First-principles data

formula, space group, method, result
Ga4TiSc, "I-4m2, tetragonal", r2SCAN meta-GGA, crystallographic density D_x 6.24 g/cm3; energy above the convex hull of competing phases 34 meV per atom; atomisation energy per atom 3.86 eV atom⁻¹; DOS(E_F) 0.38 per eV per atom
AgBaB3O6, "C2221, orthorhombic", DFT (PBEsol), crystallographic density D_x 4.40 g/cm3; energy above the convex hull of competing phases 107 meV per atom
Sn2Zr2HfN2, "R-3m, rhombohedral", r2SCAN meta-GGA, crystallographic density D_x 8.94 g/cm3; atomisation energy per atom 6.02 eV atom⁻¹; DOS(E_F) 0.189 per eV per atom
MoThNa2O6, "Pna21, orthorhombic", r2SCAN meta-GGA, crystallographic density D_x 5.12 g/cm3; energy above the convex hull of competing phases 141 meV per atom; atomisation energy per atom 5.75 eV atom⁻¹